Compound & Symmetry & System & Functional & Phonon-limited resistivity at 77 K by Ziman's formula in r2SCAN, with any correction for spin-orbit coupling [μΩ cm] \\
\hline
purple plague (Al$_{2}$Au) & Fm-3m & spin-orbit: if heavy & the Boltzmann equation for a metal (r2SCAN, scaled by Ziman's formula, with PBEsol's spin-orbit correction) & 0.86 \\
In3 Na2 Sc1 Te6 & No. 164 & - & the Boltzmann equation for a metal (r2SCAN, scaled by Ziman's formula, with PBEsol's spin-orbit correction) & 13.58 \\